H-terminated Si(001)-(2×1) under −1.5% biaxial strain, reaction Si3H8(g) + H* → SiH3* + Si2H6(g) (exchange with a surface group; the molecule's Si atom gives one of its own H atoms to the leaving group, and takes the surface's) at a surface Si atom, 2.29 nm² cell by transition-state theory on r²SCAN+rVV10 (remark: not checked against measurements; a higher saddle may lie on the way) -> log10 r (r in s⁻¹ per free site), from the gas phase at 1 Torr and 400 °C -10.5, log10 r (r in s⁻¹ per free site), from the gas phase at 1 Torr and 600 °C -7.7, log10 r (r in s⁻¹ per free site), from the gas phase at 1 Torr and 800 °C -5.9, log10 r (r in s⁻¹ per free site), from the gas phase at 1 Torr and 1000 °C -4.7, log10[k(400 °C)/s⁻¹], starting from the adsorbed state -1.3, log10[k(600 °C)/s⁻¹], starting from the adsorbed state 2.0
β-Si₃N₄(101̄0) surface with 4.5 NH₂ groups and 4.5 NH groups per nm², etch step (*N)3Si(NH2) + H2O(g) → (*N)3Si(OH) + NH3(g) (H2O replacing NH2), 1.32 nm² cell by transition-state theory on HSE06-D3(BJ)//r²SCAN+rVV10 with a CCSD(T) cluster correction (remark: r2SCAN+rVV10 missed its lab check on barriers) -> log₁₀ of the barrier-crossing rate (s⁻¹ per free site) from the gas phase at 25 °C and 1 Torr -13.6, log₁₀ of the barrier-crossing rate (s⁻¹ per free site) from the gas phase at 250 °C and 1 Torr -7.0, log₁₀ of the barrier-crossing rate (s⁻¹ per free site) from the gas phase at 600 °C and 1 Torr -3.4, log base 10 of the per-second reaction rate constant of the adsorbed species at 25 °C -11.6, log base 10 of the per-second reaction rate constant of the adsorbed species at 250 °C -1.6, log base 10 of the per-second reaction rate constant of the adsorbed species at 600 °C 3.7
Ge(110) surface with its remaining dangling bonds terminated by H, reaction SiHCl3(g) → SiCl3* + H* (dissociative adsorption) at two bonded surface atoms (bare Ge and bare Ge), 1.36 nm² cell by transition-state theory on HSE06-D3(BJ)//r²SCAN+rVV10 with a ωB97M-V cluster correction (remark: r2SCAN+rVV10 missed its lab check on barriers) -> log10 r (r in s⁻¹ per free site), from the gas phase at 1 Torr and 300 °C -4.2, log10 r (r in s⁻¹ per free site), from the gas phase at 1 Torr and 400 °C -3.4, log10 r (r in s⁻¹ per free site), from the gas phase at 1 Torr and 500 °C -2.8, log10[k(300 °C)/s⁻¹], starting from the adsorbed state 2.8, log10[k(400 °C)/s⁻¹], starting from the adsorbed state 4.1, log10[k(500 °C)/s⁻¹], starting from the adsorbed state 5.1
otherwise clean mixed-dimer InP(001)-(2×4) surface, reaction AsH3(g) + CH3* → AsH2* + CH4(g) (exchange with a surface group; the molecule's H atom bonds to the surface group's C atom, and the rest of the molecule stays on the surface) at a surface In atom, a neighbouring P bears H, 2.77 nm² cell by transition-state theory on r²SCAN+rVV10 (remark: not checked against measurements) -> log10 r (r in s⁻¹ per free site), from the gas phase at 1 Torr and 400 °C -5.4, log10 r (r in s⁻¹ per free site), from the gas phase at 1 Torr and 550 °C -4.1, log10 r (r in s⁻¹ per free site), from the gas phase at 1 Torr and 700 °C -3.1, log10[k(400 °C)/s⁻¹], starting from the adsorbed state 2.5, log10[k(550 °C)/s⁻¹], starting from the adsorbed state 4.1
α-cristobalite SiO₂(101) with 4.9 single Si-OH groups per nm², etch step (*CH2)(*O)2SiF + HCl(g) → (*O)2SiClF + *CH3 (HCl breaking the Si-C back bond; CH2 in place of one of the site's O neighbours), 1.63 nm² cell by transition-state theory on RPBE//r²SCAN+rVV10 (remark: r2SCAN+rVV10 missed its lab check on barriers) -> log10 r (r in s⁻¹ per free site) from the gas phase at 1 Torr, 25 °C -36.0, log10 r (r in s⁻¹ per free site) from the gas phase at 1 Torr, 250 °C -19.4, log10 r (r in s⁻¹ per free site) from the gas phase at 1 Torr, 600 °C -10.5, log10 of the kinetic constant in s⁻¹ for the adsorbed molecule passing over the barrier at 25 °C -28.1
(100)-oriented Si₀.₅Ge₀.₅ with a 2×1 surface whose dimer atoms each carry one H, etch step (*GeH)(*Si)2SiF + HF(g) → (*Si)2SiF2 + *GeH2 (HF breaking the Si-Ge dimer bond), at the Si that starts bonded to F at 1.62, Si at 2.35, Si at 2.36 and Ge at 2.46 Å, whose 2.46 Å bond breaks, 1.22 nm² cell by transition-state theory on HSE06-D3(BJ)//r²SCAN+rVV10 with a ωB97M-V cluster correction (remark: r2SCAN+rVV10 missed its lab check on barriers; one random arrangement of the alloy) -> log₁₀ of the barrier-crossing rate (s⁻¹ per free site) from the gas phase at 25 °C and 1 Torr -15.5, log₁₀ of the barrier-crossing rate (s⁻¹ per free site) from the gas phase at 250 °C and 1 Torr -7.4, log₁₀ of the barrier-crossing rate (s⁻¹ per free site) from the gas phase at 600 °C and 1 Torr -3.0, log base 10 of the per-second reaction rate constant of the adsorbed species at 25 °C -11.0, log base 10 of the per-second reaction rate constant of the adsorbed species at 250 °C -0.8, log base 10 of the per-second reaction rate constant of the adsorbed species at 600 °C 4.6
H-covered 4H-SiC(0001), reaction CH4(g) + H* → CH3* + H2(g) (exchange with a surface group; the two bonds swap partners) at a surface Si atom, 0.98 nm² cell by transition-state theory on RPBE//r²SCAN+rVV10 (remark: not checked against measurements) -> log10 r (r in s⁻¹ per free site), from the gas phase at 1 Torr and 1100 °C -10.2, log10 r (r in s⁻¹ per free site), from the gas phase at 1 Torr and 1350 °C -8.0, log10 r (r in s⁻¹ per free site), from the gas phase at 1 Torr and 1600 °C -6.3